We ran ωB97M-V/SMD//B3LYP-D4 on the intermediate in the aqueous cleavage of the Si-O bond of Si(NH2)(OH)2-OSiH3 (a cluster model of silicon oxynitride) by HF with H3O⁺ (3 further explicit waters, etchant at 1 mol/L, its parts already together, associative path; at this point: adduct) and found that its Si-O Wiberg bond order (bond to the leaving group) is 0.69, its intrinsic atomic orbital charge on the central Si is 1.91 e, its intrinsic atomic orbital charge on the leaving O is -1.03 e and its Si-F Wiberg bond order (new bond) is 0.51.
We ran HISS on a regular Si-Si bond with added H near the interface of SiO2 on Si(001) (0.2 Å into the amorphous SiO2 from interface 2) (remark: one site in one model; shallow levels aren't counted; the passivant doesn't stay bonded at the defect; the defect moves or rebonds away from this site) and found that its stable charge with the Fermi level at the VBM of Si is 1 e and its stable charge with the Fermi level at the CBM of Si is -1 e.